Formula	Symmetry	Case	Theory	Remark	Formation energy [eV/atom]	lab value
W2Pt4NiSi5	Pm	-	SevenNet-l3i5 (machine-learned potential)	-	-0.44	-
SnAl2	P6222	-	PBEsol	-	0.15	-
CdZnCl4	C2/m	sheet, 1 layer	PBE+D3(BJ)	-	-1.12	-
Ti5Ni3Si8	Pm	-	PBEsol	-	-0.64	-
W$_{3}$Ta$_{3}$C$_{5}$	Cm, #8	-	vdW-DF-cx	doubtful: it includes the strain energy of another functional's geometry	-0.30	-
ordered In$_{0.25}$Al$_{0.75}$	Pmmm, #47	-	PBEsol	doubtful: it includes the strain energy of another functional's geometry	0.11	-
ordered Mg$_{0.625}$Zn$_{0.375}$	Amm2, #38	-	SevenNet-l3i5 (machine-learned potential)	-	-0.04	-
Th4AsP3Te4	I-42m	-	r²SCAN+SOC	-	-1.34	-
ZrRuP	Pnma	-	PET-OMat-S (machine-learned potential)	-	-1.14	-
WGe2	I4/mmm	-	AM05	doubtful: it includes the strain energy of another functional's geometry	-0.03	-
vanadium disulfide	P$\bar{3}$m1, #164	two-dimensional crystal, 1 monolayer	PBE+D3(BJ)	-	-0.87	-
GaY$_{3}$Sc$_{6}$N$_{10}$	Amm2, #38	-	vdW-DF-C09	doubtful: it includes the strain energy of another functional's geometry	-2.13	-
C49 TiSi2	Cmcm	-	LDA	doubtful: it includes the strain energy of another functional's geometry	-0.62	TiSi2 (Fddd): formation enthalpy -42.9 kcal/mol (298 K)
AlGa$_{5}$SbAs$_{5}$	P2, #3	-	r2SCAN	-	-0.43	-
ordered Sn$_{0.5}$Ge$_{0.5}$Te	Cm, #8	-	PBE	doubtful: it includes the strain energy of another functional's geometry	-0.17	-
VScGe$_{2}$	Pmn2$_{1}$, #31	-	PBEsol	doubtful: it includes the strain energy of another functional's geometry	-0.51	-